compound & symmetry & system & theory & remark & result \\
\hline
NbMoN$_2$ & P6$_3$/mmc, No. 194 & F substituting for N (F$_\text{N}$), 6.25% F substitution & TM & doubtful: the cells may differ in a second way, such as a distortion that only some of them made, so their differences needn't come from the stated change & near-Fermi-level density of states (DOS, window half-width ≈ 0.4 eV) 0.303 states/eV per atom \\
MnFe$_2$Co & - & (11$\bar{2}$0) thin film, ≈7 Å thick, Mn → Ni substitution at the outermost Mn sites & r2SCAN & - & computed bandgap energy 0.0 eV \\
Co$_3$SiGe$_2$ & P$\bar{3}$m1, No. 164 & - & r2SCAN & - & cell volume per atom 12 Å^3/atom \\
PdSnS$_4$ & P2/m, No. 10 & nanosheet, 2L & HSE06+D3 & - & computed smallest direct gap 1.780 eV \\
BaZnBiSb(100) slab & I4/mmm, No. 139 & 11.3 Å thick layer & HSE06 & - & near-Fermi-level density of states (DOS, window half-width ≈ 0.2 eV) 0.310 states/eV per atom \\
ordered PtS$_{0.2}$Se$_{0.8}$Te & P3m1, No. 156 & neutral interstitial Cu (Cu$_\text{i}$), 45 atoms per supercell & r2SCAN+rVV10 & - & maximum host-atom displacement 0.172 angstrom \\
K$_2$NaNbSe$_4$ & I$\bar{4}$2m, No. 121 & - & PBEsol & - & hole effective mass (harmonic mean over directions) 0.790 m0; Voigt–Reuss–Hill shear modulus 4.00 GPa; Young's modulus (Voigt–Reuss–Hill average) 11.18 GPa; elastic constant C$_{11}$ 39.66 GPa; elastic constant C$_{12}$ 7.59 GPa \\
La2PdAgGe2 & P-6m2 & (11-20) surface, 11.0 Å film & r2SCAN & - & E$_{vac}$ − E$_F$ 3.8 eV \\